compound  case  theory  shortest N-Rh distance (adsorbate N, surface Rh) [Å]  largest N-H bond length inside the adsorbate [Å]  intramolecular N–N bond length of the adsorbed species [Å]
N2H4 adsorbed on Rh(111) precovered with 9.9 F per nm²  1.01 nm² cell  rev-vdW-DF2  2.10  1.04  1.45